DFT results

Q: What does DFT (r2SCAN) give for the (101) surface of La4Sc in I4/mmm (3.6 Å film)?
A: The E_vac − EF is 2.91 eV.

Task: estimate the MACE-MPA-0 (machine-learned potential) result for MgBeZnTe3 in P3m1.
Answer: G_VRH 19.68 GPa, isotropic Young's modulus in the Voigt–Reuss–Hill (VRH) scheme 52.29 GPa, elastic modulus C11 79.87 GPa, elastic modulus C12 34.64 GPa, elastic modulus C13 31.84 GPa and elastic modulus C33 102.7 GPa

Q: What does hybrid DFT (HSE06) give for Zr4Au4AlGa3 in P-43m, cubic?
A: The me* is 0.36 m0.

Task: estimate the hybrid DFT (HSE06) result for a neutral missing S atom (next to 2 Cd, 1 Hg and 1 Mg) in Mg2Cd3HgS6 in Cm, monoclinic (simulation box of 36 atoms).
Answer: theoretical largest eigenvalue gap in the neighborhood of the Fermi level 2.683 eV and theoretical HOMO-LUMO energy gap ΔEHL 2.683 eV

Task: estimate the SevenNet-l3i5+D3(BJ) (machine-learned potential) result for a neutral missing P atom (site 2 of 2) in InAl5P2As4 in P3m1, trigonal (48-atom supercell, referenced to the pure elements).
Answer: defect formation enthalpy ΔHf 3.81 eV

Task: estimate the DFT (r2SCAN) result for HfZr2TiSi8 in Amm2, orthorhombic.
Answer: density of states N(E) averaged over approximately EF ± 0.4 eV 0.275 states/eV per atom

Task: estimate the r2SCAN+SOC result for Sc3Ag2RhGe3 in Amm2, orthorhombic.
Answer: density of states N(E) averaged over approximately EF ± 0.4 eV 0.451 states/eV per atom

Q: What does HISS give for the (1 1 0) surface plane of Si2GeSn in Fmm2, orthorhombic (hydrogen-terminated film, 13.0 Å thick)?
A: The electron affinity is 3.70 eV.

Q: What does DFT (r2SCAN) give for a neutral W-on-Rh antisite (site 2 of 3) in WRh3 in C2/m (32-atom cell)?
A: The average nearest-neighbor outward relaxation at the defect site is 0.005 Å and the maximum host-atom displacement is 0.058 Å.

Task: estimate the HSEsol result for a sheet of TiMoSe4.
Answer: E_vac − EF 6.06 eV

Q: What does hybrid DFT (HSE06) give for V3B4 in Immm, orthorhombic?
A: The theoretical band gap is 0.00 eV.

Q: What does MACE-MPA-0 (machine-learned potential) give for Mg substituting for Ba (next to 8 Ba, 4 Ca and 2 Sr) in Ba2SrCa in P4mm (1 in 16) (remark: doubtful: it relaxed to a cell whose proportions differ from the given one's by over 8%)?
A: The energy of substitution is 0.28 eV.

Task: estimate the AM05 result for UFe2P2 in P4/nmm.
Answer: spin polarisation near the Fermi level 20.91 % and largest on-site spin moment 0.393 μ_B

Task: estimate the DFT (r2SCAN) result for a neutral missing Ca atom in RbCaCl3 in R3c, rhombohedral (simulation box of 40 atoms).
Answer: average nearest-neighbor outward relaxation at the defect site -0.102 Å and maximum host-atom displacement 0.445 Å

Q: What does SG4 give for a neutral missing Cu atom (site 2 of 2) in Pd2Cu3 in C2/m, monoclinic (simulation box of 30 atoms)?
A: The density of states N(E) averaged over approximately EF ± 0.4 eV is 0.490 states/eV per atom.

Q: What does hybrid DFT (HSE06) give for a substitutional Se impurity at the Te site (site 6 of 7) in CdHg6Te7 in Cm, monoclinic (1 out of 21)?
A: The energy of substitution is 0.02 eV.

Q: What does MACE-MPA-0 (machine-learned potential) give for the (010) surface of MgLa2ZrO6 in P21/c (8.6 Å film)?
A: The specific surface energy is 1.04 J/m2.

Task: estimate the DFT (PBEsol) result for a substitutional Pd impurity at the Ir site in PuIr3B2 in P6/mmm, hexagonal (1 out of 18) (remark: doubtful).
Answer: energy of substitution 0.59 eV

Q: What does DFT (r2SCAN) give for a substitutional Ge impurity at the Si site (9-fold site) in ZrTaIr2Si2 in P2_1/m, monoclinic (1 out of 8)?
A: The energy of substitution is 0.92 eV.

Q: What does hybrid DFT (HSE06) give for a substitutional Li impurity at the Na site (site 2 of 2) in KNa2BiBr6 in R3, rhombohedral (1 out of 6)?
A: The a-axis length is 7.588 Å, the c is 20.45 Å, the mean distance between the dopant and its 6 nearest neighbours is 2.893 Å and the atomic volume change ΔΩ/Ω0 is -2.081 %.

Q: What does HISS give for the (10-10) surface plane of PdNiCu2 in R-3m, rhombohedral (6.7 Å thick film)?
A: The magnetic moment per atom is 0.25 μ_B/atom.

Q: What does hybrid DFT (HSE06) give for Ga substituting for Si (next to 4 Hf and 4 Si) in HfSi2 in C2/c (1 in 20)?
A: The density of states N(E) averaged over approximately EF ± 0.4 eV is 0.170 states/eV per atom.

Q: What does PET-OMat-S (machine-learned potential) give for a neutral missing As atom (site 2 of 3) in GaAl5PAs5 in R3, rhombohedral (24-atom supercell, referenced to the pure elements)?
A: The defect formation enthalpy ΔHf is 3.42 eV.

Task: estimate the hybrid DFT (HSE06) result for the (10-10) surface plane of Mg3RhPt2 in P-3m1, trigonal (11.4 Å thick film).
Answer: density of states N(E) averaged over approximately EF ± 0.2 eV 0.260 states/eV per atom

Q: What does DFT (PBEsol) give for a substitutional Al impurity at the Ga site in alpha-AgGaO2 in R-3m, rhombohedral (1 out of 13)?
A: The energy of substitution is -2.82 eV.

Q: What does r2SCAN+D3(BJ) give for a neutral Ca vacancy in CaMo2O4 in Cmcm (42-atom cell)?
A: The density of states N(E) averaged over approximately EF ± 0.4 eV is 0.272 states/eV per atom.

Q: What does PBEsol+DMFT give for the (1 1 0) surface plane of Ti3Co2 in P4/mmm, tetragonal (4.2 Å thick film)?
A: The maximum dynamically screened moment of a d shell in the paramagnetic state is 0.149 μ_B, the maximum equal-time d-shell moment is 1.712 μ_B and the quasiparticle mass renormalisation is 1.251.

Q: What does HSE12s give for neutral Sn on the Pd site in PdCuSn in I4/mmm, tetragonal (simulation box of 30 atoms)?
A: The density of states N(E) averaged over approximately EF ± 0.4 eV is 0.269 states/eV per atom.

Q: What does r2SCAN+rVV10 give for a nanosheet of NiS2 in P2_1/c, monoclinic (number of layers: 2)?
A: The mean distance to the closest neighbouring atom is 2.134 Å, the vertical distance between the top and bottom atoms is 4.583 Å and the mean interlayer distance is 3.388 Å.

Task: estimate the PET-OMat-S (machine-learned potential) result for VNiGe in Pnma.
Answer: atomic volume 13.1 Å3/atom

Q: What does r2SCAN+D3(BJ) give for a substitutional Si impurity at the Ga site (site 3 of 8) in Ga8Se5S3 in P3m1, trigonal (4.17% Si substitution) (remark: doubtful)?
A: The theoretical largest eigenvalue gap in the neighborhood of the Fermi level is 1.253 eV.

Task: estimate the hybrid DFT (HSE06) result for a substitutional Ti impurity at the Cu site in MgCu2SiS4 in Pmn2_1, orthorhombic (1 out of 8).
Answer: energy of substitution 0.68 eV